compound	symmetry	method	remark	result
Cs2Sr2PBi	P4mm, No. 99	mBJ	doubtful	hole effective mass (harmonic mean over directions) 1.171 m_0
RbNa2CuS2	I4/mmm	DFT (PBEsol)	doubtful	hole effective mass (harmonic mean over directions) 1.540 m_0
CdZn2Te3	C2221, No. 20	DFT (PBEsol)	-	hole effective mass (harmonic mean over directions) 0.170 m_0; Hill-averaged shear modulus GH 20.03 GPa; Hill-averaged Young's modulus 52.61 GPa; isotropic Poisson ratio (VRH) 0.313; longitudinal wave velocity of the polycrystalline aggregate 3.563 km s⁻¹
RbAuH2	R-3m, No. 166	PBEsol+D3	doubtful: it relaxed to a cell whose proportions differ from the given one's by over 8%	hole effective mass (harmonic mean over directions) 0.806 m_0
KNaCa2F2Br4	Amm2, No. 38	r2SCAN+D4	doubtful	hole effective mass (harmonic mean over directions) 4.136 m_0
LiZrRhPb	F-43m, No. 216	BLYP	doubtful	hole effective mass (harmonic mean over directions) 0.648 m_0
Li2YInSeS3	Pm	DFT (r2SCAN)	-	hole effective mass (harmonic mean over directions) 0.516 m_0
Mg6CdO7	I4/mmm, No. 139	DFT (r2SCAN)	-	hole effective mass (harmonic mean over directions) 0.629 m_0
ScZnPO	R-3m, No. 166	DFT (r2SCAN)	-	hole effective mass (harmonic mean over directions) 0.332 m_0
MgCdZn2Se4	P-42m, No. 111	DFT (r2SCAN)	-	hole effective mass (harmonic mean over directions) 0.344 m_0
LaInS2	R-3m	SCAN	-	hole effective mass (harmonic mean over directions) 0.353 m_0
Mg3ZnSe4	P4/mmm, No. 123	AM05	doubtful	hole effective mass (harmonic mean over directions) 0.469 m_0